Simulation summary

Fe3Zn [Pm-3m] by r²SCAN → elongation of the Wulff polyhedron 1, flatness of the crystal's equilibrium form 1, fraction of the Wulff shape covered by the predominant {hkl} family 25 %, weighted surface energy γ̄ (Wulff shape) 2.218 J m⁻², ΔE$_f$ (5 nm particle) 0.220 eV atom⁻¹, degree of sphericity of the equilibrium crystal habit 0.98
orthorhombic Mn$_2$Sr$_2$O$_5$ [Pbam, No. 55] by r²SCAN → elongation of the Wulff polyhedron 1, flatness of the crystal's equilibrium form 1.07, fraction of the Wulff shape covered by the predominant {hkl} family 26 %, weighted surface energy γ̄ (Wulff shape) 1.23 J m⁻², ΔE$_f$ (5 nm particle) -2.517 eV atom⁻¹, degree of sphericity of the equilibrium crystal habit 0.95